Simulation summary

| Crystal | Space group | Case | Theory | Electronic density of states near the Fermi level (within about 0.4 eV) [states/eV per atom] |
|---|---|---|---|---|
| Hf-In compound Hf$_{5}$In | No. 123 | Zr-on-Hf substitution (site 3 of 3), substitution level 1/20 | AM05 | 1.104 |